Computed values

Task: estimate the DFT (LDA) result for ZnO:Se (wurtzite, 8.33% of anion sites substituted) (Zn₄₈O₄₄Se₄ periodic cell, no epitaxial constraint, relaxed lattice) (remark: not checked against measurements).
Answer: electromechanical coupling coefficient k_t² 6.8 %

Task: estimate the DFT (r2SCAN) result for the N_O defect in amorphous Ga₂O₃ (on a threefold-coordinated O site with Ga neighbors at 1.85, 1.85 and 1.96 Å in the pristine host) (remark: a learned potential made the glass; not checked against measurements, and a related check on crystals missed; the RPA puts such levels lower in energy; one site in one model).
Answer: transition level (1-/1+) below E_c 1.14 eV

Task: estimate the hybrid DFT (HSE06) result for a missing Si atom (VSi) in 3C-silicon carbide (3C polytype, charge -1, spin 3/2, about Td symmetry, nucleus: Si with 4 C at 1.83 to 1.91 Å, 1.83 Å from the atom with the most spin, mean of 12 alike) (remark: the isotropic part lacks core polarization).
Answer: isotropic HFCC of ²⁹Si 8.72 MHz and b(²⁹Si) (A∥ = a + 2b) -0.19 MHz

Q: What does r²SCAN ΔSCF on r²SCAN+rVV10 geometries give for a surface O atom (bonded to H and Al, and to Hf of the adsorbate; 0.5 Å below the adsorbate-free surface's top heavy atom) beside reacted Hf(NEtMe)4 (turned into C12H33HfN4 (with H from the slab, on O)) on amorphous Al2O3 with 7.2 OH per nm² (coverage 0.45 per nm²) (remark: its lab check passed, but had no case like this; one small patch, and a learned potential made the glass; the surface is metastable, as it has a lower form; other products may be lower)?
A: The oxygen 1s ionisation energy referred to the adsorbate-free surface's vacuum level after calibration against a single measured line is 537.03 eV, the O 1s relative binding energy (substrate line set to zero) is 1.00 eV, the initial-state term of ΔE_B(O 1s) relative to the substrate line is 0.74 eV and the O 1s core-level shift from the substrate line (final-state part only) is 0.26 eV.

Q: What does ωB97X-D3(BJ) give for gaseous Re(OMe)⁺ (sextet, cation of: methoxorhenium)?
A: The vibrational zero-point energy is 1.127 eV, the lowest harmonic vibrational frequency is 59 cm⁻¹ and the ω_max (harmonic) is 3193 cm⁻¹.

Q: What does DFT-PBEsol give for random vacancies on the Si sublattice of iridium monosilicide (IrSi) (space group Pnma, No. 62) (Si-site fraction 6%, overall site fraction 3.0/100) (remark: a cell changed shape, which a film might not allow)?
A: The typical Si–Si nearest-neighbor distance is 2.66 Å, the typical distance d(Si–Ir) to the closest Ir atom is 2.40 Å and the typical Ir–Ir nearest-neighbor distance is 2.86 Å.

Task: estimate the RPBE on r²SCAN+rVV10 geometries result for one Cr atom on defect-free freestanding single-layer 1T-PtSe₂ (remark: the same calculation in r2SCAN+rVV10 missed its lab check; may not be converged).
Answer: E_TS (through-sheet penetration, free atom = 0) -0.90 eV

Q: What does r²SCAN+rVV10 give for a gain peak (mostly the bend of NH bonded to two Si) in the infrared difference spectrum (after less before, reacting groups only, field normal to the surface, 20 cm-1 line width) of the step N-H* + SiMe3(NMe2) → N-SiMe3* + HNMe2 on alpha-cristobalite SiO₂ (101) surface carrying 4.9 × 10¹⁴ NH₂/cm² (computational cell 1.6 nm² in area) (remark: such values missed their lab check in r2SCAN+rVV10; one of several forms of this termination; the product may have lower forms)?
A: The vibrational frequency in the harmonic approximation is 1219 cm⁻¹.

Q: What does ωB97X-D3(BJ) give for gaseous HfMeCl⁺ (doublet, cation of: chloro(methyl)hafnium)?
A: The charge on the Hf atom from Hirshfeld population analysis (HPA) is 1.06 e, the q_Hirshfeld(CH₃) is -0.02 e, the charge on the Cl atom from Hirshfeld population analysis (HPA) is -0.04 e, the Hirshfeld spin population on the Hf atom is 0.96, the spin population on the CH₃ ligand from Hirshfeld analysis is 0.03 and the Hirshfeld spin population on the Cl atom is 0.01.

Q: What does DFT (r2SCAN) give for Ge substituting for In at the (111) coherent twin boundary in indium arsenide (InAs) (space group F4̄3m, No. 216) (rotational twin, charge state +1) (remark: not checked against measurements)?
A: The dopant segregation energy at the site closest to the fault plane, taken from the side of the polar fault with the lower dopant energy, negative values meaning segregation is favored is 0.024 eV and the minimum segregation energy over sites near the planar fault, for the side of the polar fault on which the defect has the lower energy, negative if bound to the fault is -0.003 eV.

Q: What does DFT (r2SCAN) give for CdAu₃ (space group Pm3̄m, No. 221) (remark: not checked against measurements)?
A: The S_F,open/S_F,total is 94 % and the relative Fermi surface area of closed hole-like pockets is 6 %.

Task: estimate the HSE06+rVV10 on r²SCAN+rVV10 geometries result for one Hf atom on a free-standing trigonal-prismatic (1H) WSe₂ monolayer missing one Se atom from its upper face (at its adsorption site for approach from above, sheet supercell of 80 atoms).
Answer: E_HOMO − E_vac (atom side) -5.14 eV and lowest unoccupied level relative to vacuum on the atom side -3.27 eV